Computed values

interstitial-type F defect near the boundary of non-crystalline HfO2 on non-crystalline In3GaZn2O8, z = 0.6 Å into a-HfO2 (z = 0 at interface 2), nearest bonded atoms 1 Hf at q = +1 and 2 Hf at q = -1 by HSE (remark: one site in one model; includes a wider rearrangement of the stack; involves a charge at which the stack's own anions bond to each other; not converged with the cell's size; this method missed its lab check) → (+1/-1) charge transition level above the a-In3GaZn2O8 VBM 1.33 eV, trap level (+1/-1) below EC of a-In3GaZn2O8 0.93 eV, (+1/-1) charge transition level above the a-HfO2 VBM 1.29 eV, trap level (+1/-1) below EC of a-HfO2 4.27 eV